Simulation summary

[HSE06, on the structure from r2SCAN] TiGeWO₆ in Cmmm: high-frequency dielectric constant = 8.08
[r2SCAN] Cd₆InSb₄I₃ in R3: magnetic moment = 0.00 μB/atom